Calculated properties

Within vdW-DF2, Zr4Au3In (#123) is found to have a density of states within about 0.4 eV of the Fermi level of 0.992 states/eV per atom.
Ca2Rh (I4/mcm) was studied in DFT (PBEsol), where its density of states within about 0.4 eV of the Fermi level equals 0.583 states/eV per atom.
Within DFT (PBEsol), Ti2NbPd (#123) is found to have a density of states within about 0.4 eV of the Fermi level of 0.970 states/eV per atom.
Sc3UCo6Ge2 (#156) was studied in TM, where its density of states within about 0.4 eV of the Fermi level equals 1.059 states/eV per atom.
Within rVV10, an iodine dopant on a sulfur site (I_S) (next to 1 Mo and 2 Nb) in NbMo2ReS8 (#25) (1/16 substitution) is found to have a density of states within about 0.4 eV of the Fermi level of 0.358 states/eV per atom.
Within HSE12s, a neutral gallium self-interstitial (Ga_i) in Zr4PtGa3 (#25) (32 atoms per supercell) is found to have a density of states within about 0.4 eV of the Fermi level of 0.505 states/eV per atom.
Within DFT (PBEsol), a neutral indium vacancy defect (Vac_In) in InBPAs (#25) (32 atoms per supercell) is found to have a density of states within about 0.4 eV of the Fermi level of 0.182 states/eV per atom.
Within rev-vdW-DF2, CPb3 (Pmmn) is found to have a density of states within about 0.4 eV of the Fermi level of 0.452 states/eV per atom.
Within HSE06 hybrid DFT, a neutral aluminum vacancy defect (Vac_Al) (site 5 of 5) in Al5BN3As3 (#156) (48 atoms per supercell) is found to have a density of states within about 0.4 eV of the Fermi level of 0.061 states/eV per atom.
Within r2SCAN meta-GGA, a neutral Ag vacancy (site 5 of 7) in AuAg14Zn (Amm2) (32-atom cell) is found to have a density of states within about 0.4 eV of the Fermi level of 0.233 states/eV per atom.
Within DFT (PBEsol), a tellurium dopant on a bismuth site (Te_Bi) in CsNa2Bi (#164) (1/8 substitution) is found to have a density of states within about 0.4 eV of the Fermi level of 0.186 states/eV per atom.
A strontium dopant on a ruthenium site (Sr_Ru) in modified-fluorite RuO2 (1/8 substitution) was studied in r2SCAN+D3(BJ), where its density of states within about 0.4 eV of the Fermi level equals 0.593 states/eV per atom.